First-principles data

At the hybrid DFT (HSE06) level, Al on Si's site with added H near the interface of nitrided SiO2 on the polar faces of 4H-SiC (nitrided SiO2/4H-SiC interface 1 (Si face, (0001)), 0.5 Å into the 4H-SiC) (remark: one site in one model; this method missed its lab check) shows an A_iso(C-13) at the site of maximum spin density, q = -1 of 89.2 MHz.